Formula & Theory & Shortest distance to an Ag atom at the most stable adsorption site [Å] & h_ad at the global-minimum site (zero at the clean surface's outermost atom) [Å] & Bader charge at the lowest-energy site [e] & Adatom local spin magnetic moment, magnitude, by Hirshfeld analysis at the energetically most favourable site [μ_B] & hcp versus fcc hollow energy difference, hcp minus fcc [eV] \\
\hline
H adatom on Ag(111) & r²SCAN+rVV10 & 1.93 & 0.99 & -0.24 & 0.00 & 0.005 \\